Computed values

When interstitial H near the interface of amorphous HfO2 on monolayer WS2 (0.4 Å into the monolayer WS2 from interface 1, bonded to 1 O at charge +1, bonded to 1 Hf at charge -1) is calculated with r2SCAN+rVV10 (remark: one site in one model; one charge is only metastable; its depth differs with its charge; the same calculation in HSE06 missed its lab check), the energy separation from the monolayer WS₂ VBM up to the (+1/-1) transition level is 1.90 eV.